[HSE06] ramsdellite-type TiO2, at 20 GPa: lowest optical phonon at the zone centre (negative if imaginary) = 159.3 cm⁻¹
[PBEsol] ordered In0.4Ga0.2Al0.4As in No. 119: lowest optical phonon at the zone centre (negative if imaginary) = 46.16 cm⁻¹, mean lattice thermal conductivity at 300 K = 14.82 W/(m K), lattice thermal conductivity across the c axis at 300 K = 17.55 W/(m K), mean lattice thermal conductivity at 300 K with a single isotope of each element = 14.86 W/(m K)
[PET-OMat-S+D3(BJ) (machine-learned potential)] LiYCl4 in No. 12, +2% uniaxial strain along [010]: lowest optical phonon at the zone centre (negative if imaginary) = 71.58 cm⁻¹
[HSEsol] HfAg2Au in No. 139: lowest optical phonon at the zone centre (negative if imaginary) = 103.7 cm⁻¹
[HSE06] Ti3SnO8 in No. 215, on the lattice of Zr3SnO8: lowest optical phonon at the zone centre (negative if imaginary) = -233.6 cm⁻¹
[SevenNet-l3i5 (machine-learned potential)] SrMn2Sb2 in No. 164, -2% biaxial strain in the (0001) plane (remark: not the ground state): lowest optical phonon at the zone centre (negative if imaginary) = 54.79 cm⁻¹
[PET-OMat-S (machine-learned potential)] Al2BN2P in No. 44: lowest optical phonon at the zone centre (negative if imaginary) = 253.2 cm⁻¹, mean lattice thermal conductivity at 300 K = 88.18 W/(m K), mean lattice thermal conductivity at 300 K with a single isotope of each element = 89.04 W/(m K)
[HSE06] Cd3Zn2Se2Te3 in R3m, -1.5% biaxial strain in the (0001) plane: lowest optical phonon at the zone centre (negative if imaginary) = 24.77 cm⁻¹
[rVV10] ordered Sn0.75Ge0.25S in No. 6: lowest optical phonon at the zone centre (negative if imaginary) = 37.50 cm⁻¹
[HSE06] rock-salt InSe in No. 225, +2% uniaxial strain along [001]: lowest optical phonon at the zone centre (negative if imaginary) = 54.88 cm⁻¹
[rev-vdW-DF2] infinite-layer CaCuO2, +2% uniaxial strain along [100], other dimensions held: lowest optical phonon at the zone centre (negative if imaginary) = 81.67 cm⁻¹
[HSE06] CaSnN2O8 in No. 12: lowest optical phonon at the zone centre (negative if imaginary) = -118.6 cm⁻¹
[r²SCAN] Cd5MgSSe5 in R3: lowest optical phonon at the zone centre (negative if imaginary) = 36.83 cm⁻¹
[r²SCAN] ordered Cd0.5Zn0.5S0.75Se0.25 in No. 35, +3.6% uniaxial strain along [010], other dimensions held: lowest optical phonon at the zone centre (negative if imaginary) = 56.40 cm⁻¹, mean electronic relative permittivity = 5.792, long-wavelength refractive index (mean over directions) = 2.407
[PET-OMat-S (machine-learned potential)] TiPtAg in No. 107, on the lattice of TiNiAg: lowest optical phonon at the zone centre (negative if imaginary) = 156.1 cm⁻¹
[HSE06] NiAl2 in No. 225: lowest optical phonon at the zone centre (negative if imaginary) = 270.8 cm⁻¹